Calculated properties

r²SCAN predicts that TiPdAu6 (C2/m) (-2% uniaxial strain along [100]) has a first-shell Ti bond distance (max.) of 2.923 Å and an average transverse strain of 0.899 %.

r²SCAN predicts that TiAl2 (Cmmm) has a first-shell Ti bond distance (max.) of 2.988 Å.

r²SCAN predicts that intermetallic TiRhPtCu (Pmmm) (at 4.5 GPa) has a first-shell Ti bond distance (max.) of 2.780 Å and a relative volume change of -1.895 %.

r²SCAN gives Ti3Ni4Ge4 (Immm) (+0.5% biaxial strain in the (001) plane) a first-shell Ti bond distance (max.) of 2.791 Å and a strain perpendicular to the (001) plane of -0.317 %.

r²SCAN predicts that the titanium niobium antimonide Ti2NbSb (Ama2) (-0.75% (001) biaxial strain) has a first-shell Ti bond distance (max.) of 3.361 Å and a strain perpendicular to the (001) plane of 0.973 %.

r²SCAN gives Ti2V2CN3 (Cmmm) a first-shell Ti bond distance (max.) of 2.109 Å.

r²SCAN+D3(BJ) gives TiMo3Se6Te2 (Imm2) (+0.75% (010) biaxial strain) a first-shell Ti bond distance (max.) of 2.596 Å and a strain perpendicular to the (010) plane of -0.582 %.

r²SCAN+D3(BJ) gives the titanium vanadium platinum sulfide TiVPtS6 (Cm) (-3% (010) biaxial strain) a first-shell Ti bond distance (max.) of 2.476 Å and a strain perpendicular to the (010) plane of 1.016 %.

r²SCAN predicts that Ti4BC (Imma) (at 4 GPa) has a first-shell Ti bond distance (max.) of 2.159 Å and a relative volume change of -2.907 %.

r²SCAN predicts that the titanium iridium silicide TiIrSi (Pnma) (under uniaxial strain of -1% in the [001] direction) has a first-shell Ti bond distance (max.) of 2.929 Å and an average transverse strain of 0.336 %.

r²SCAN gives Ti2Co3NiSiGe3 (P1) (under uniaxial strain of -1% in the [100] direction) a first-shell Ti bond distance (max.) of 3.218 Å and an average transverse strain of 0.245 %.

r²SCAN gives TiNbGe2Si2 (C2) (under uniaxial strain of -0.8% in the [010] direction) a first-shell Ti bond distance (max.) of 3.300 Å and an average transverse strain of 0.087 %.